First-principles data

HSE06 hybrid DFT run on C13H9Cl2N5 [P-1] finished: calculated direct band gap = 4.21 eV, bandgap calculated with spin–orbit coupling (SOC) = 4.14 eV